At the r2SCAN level, tetragonal CdCu2Ca5 (space group I4/mcm, tetragonal) shows a L* of 88, an a* of -1, a CIELAB yellow-blue coordinate b* of 5 and a chroma C* of 5.

According to r2SCAN, RhIr2Si2 (space group P-3m1) has a L* of 75, an a* of -1, a CIELAB yellow-blue coordinate b* of 2 and a chroma C* of 3.

According to r2SCAN, orthorhombic Pd3S (space group Cmcm, orthorhombic) has a L* of 74, an a* of 8, a CIELAB yellow-blue coordinate b* of 10 and a chroma C* of 13.

According to r2SCAN, cubic PdMoZrHf (space group F-43m, cubic) has a L* of 81, an a* of -1, a CIELAB yellow-blue coordinate b* of 7 and a chroma C* of 7.

At the r2SCAN level, tetragonal Ni4MgLa2Sb3 (space group P-4m2, tetragonal) shows a L* of 74, an a* of -4, a CIELAB yellow-blue coordinate b* of 7 and a chroma C* of 8.

According to r2SCAN, tetragonal RuNbTi2 (space group P4/mmm, tetragonal) has a L* of 80, an a* of -1, a CIELAB yellow-blue coordinate b* of -3 and a chroma C* of 3.

According to r2SCAN, rhombohedral ZnCu3Mg2 (space group R-3m, rhombohedral) has a L* of 89, an a* of -2, a CIELAB yellow-blue coordinate b* of 12 and a chroma C* of 12.

According to r2SCAN, Ca5In2Sn (space group I4/mcm) has a L* of 79, an a* of -4, a CIELAB yellow-blue coordinate b* of 1 and a chroma C* of 4.

At the r2SCAN level, Mn6AlGe (space group P4/mmm) shows a L* of 76, an a* of 2, a CIELAB yellow-blue coordinate b* of 3 and a chroma C* of 4.

At the r2SCAN level, LiYbS2 (space group R-3m) shows a L* of 44, an a* of 0.00, a CIELAB yellow-blue coordinate b* of -5 and a chroma C* of 5.

According to r2SCAN, monoclinic Zn2Pd3Sr2 (space group C2/m, monoclinic) has a L* of 75, an a* of 3, a CIELAB yellow-blue coordinate b* of 4 and a chroma C* of 5.

At the r2SCAN+rVV10 level, YBiTe (space group I4/mmm) shows a L* of 69, an a* of -7, a CIELAB yellow-blue coordinate b* of -1 and a chroma C* of 8.

At the r2SCAN level, cubic ordered Ba0.5Sr0.5Mg0.5Zn0.5 (space group F-43m, cubic) shows a L* of 82, an a* of -7, a CIELAB yellow-blue coordinate b* of 7 and a chroma C* of 10.

According to r2SCAN, tetragonal Pd12ZrLa3 (space group P4/mmm, tetragonal) has a L* of 79, an a* of -3, a CIELAB yellow-blue coordinate b* of 3 and a chroma C* of 4.

At the r2SCAN level, tetragonal Sn2PtPdBa (space group P4/nmm, tetragonal) shows a L* of 81, an a* of 1, a CIELAB yellow-blue coordinate b* of 16 and a chroma C* of 16.

At the r2SCAN level, TiRhGa (space group P-62m) shows a L* of 81, an a* of -5, a CIELAB yellow-blue coordinate b* of 5 and a chroma C* of 7.

According to r2SCAN, orthorhombic IrSrSi2 (space group Cmcm, orthorhombic) has a L* of 72, an a* of 0.00, a CIELAB yellow-blue coordinate b* of 2 and a chroma C* of 2.

According to r2SCAN, monoclinic AuIrBa2 (space group P21/m, monoclinic) has a L* of 70, an a* of 0.00, a CIELAB yellow-blue coordinate b* of -2 and a chroma C* of 2.

According to r2SCAN, hexagonal CrTiP (space group P-62m, hexagonal) has a L* of 80, an a* of 2, a CIELAB yellow-blue coordinate b* of -3 and a chroma C* of 3.

According to r2SCAN, hexagonal Sn2NiNb6 (space group P-62m, hexagonal) has a L* of 79, an a* of 0.00, a CIELAB yellow-blue coordinate b* of 4 and a chroma C* of 4.

At the r2SCAN level, tetragonal ordered MnCoPdGa0.5Al0.5 (space group P-4m2, tetragonal) shows a L* of 78, an a* of -5, a CIELAB yellow-blue coordinate b* of 10 and a chroma C* of 11.

At the r2SCAN level, Tb4Rh7Sb6 (space group Im-3m) shows a L* of 76, an a* of 2, a CIELAB yellow-blue coordinate b* of 7 and a chroma C* of 7.

According to r2SCAN, cubic PtCoTiMg (space group F-43m, cubic) has a L* of 80, an a* of -2, a CIELAB yellow-blue coordinate b* of 0.00 and a chroma C* of 2.

At the r2SCAN level, cubic GaNbTa6 (space group Pm-3, cubic) shows a L* of 82, an a* of -1, a CIELAB yellow-blue coordinate b* of 4 and a chroma C* of 4.